First-principles data

F in-diffusion saddle point for the Si termination of IrSi(011), axes b < a < c, the most weakly bound atom of an adsorbed layer of 5.1 F atoms/nm² (4 per cell), with the others left on the surface, between its most stable site on the surface and that up to 2.15 Å deep by rev-vdW-DF2 → maximum host displacement Δr<sub>max</sub> due to all F atoms in the cell 1.71 Å, energy needed to deform the host lattice to accommodate all F atoms in the cell 2.88 eV
interstitial nitrogen in the subsurface region of stepped Ir(211), adsorbate density 9.6 N nm⁻² (7/cell), lowest-energy subsurface position of the weakest-bound atom for depths down to 2.15 Å, remaining adsorbates on the surface by rev-vdW-DF2 → maximum host displacement Δr<sub>max</sub> due to all N atoms in the cell 1.38 Å, energy needed to deform the host lattice to accommodate all N atoms in the cell 4.29 eV
interstitial fluorine in the subsurface region of stepped Rh(211), adsorbate density 5.6 F nm⁻² (4/cell), lowest-energy subsurface position of the weakest-bound atom for depths down to 2.15 Å, remaining adsorbates on the surface by rev-vdW-DF2 (remark: metastable, as a structure with a displaced host atom lies lower) → maximum host displacement Δr<sub>max</sub> due to all F atoms in the cell 0.59 Å, energy needed to deform the host lattice to accommodate all F atoms in the cell 2.53 eV
interstitial N in the subsurface of Si/Ti-terminated TiSi(210), axes b < c < a, 1.0 N atoms/nm², most stable site 2.15 to 4.3 Å deep by rev-vdW-DF2 → maximum displacement of the host atoms 0.23 Å, energy cost of distorting the host lattice 0.61 eV
subsurface carbon occupying an interstitial position in Si-terminated ZrSi<sub>2</sub>(021), a, b, c with c < a < b, 1.6 atoms of C per nm², most favourable site in the first 2.58 Å under the surface by rev-vdW-DF2 (remark: a host atom moved far off its site) → maximum displacement of the host atoms 1.46 Å, energy cost of distorting the host lattice 1.85 eV
atomic P on the Mo/Si-terminated tetragonal MoSi2(110) surface, 1.9 P/nm², most stable site by rev-vdW-DF2 → maximum displacement of the host atoms 0.13 Å, energy cost of distorting the host lattice 0.17 eV
transition state of carbon in-diffusion at the (100) surface of molybdenum, θ_C = 1.3 atoms/nm², between the lowest energy minima in the depth ranges 0–2.15 Å and 2.15–4.3 Å by rev-vdW-DF2 → maximum displacement of the host atoms 0.37 Å, energy cost of distorting the host lattice 1.63 eV
B at a subsurface interstitial site of W(110), 1.8 B nm⁻², minimum-energy subsurface site no deeper than 2.15 Å by rev-vdW-DF2 → maximum displacement of the host atoms 0.79 Å, energy cost of distorting the host lattice 2.15 eV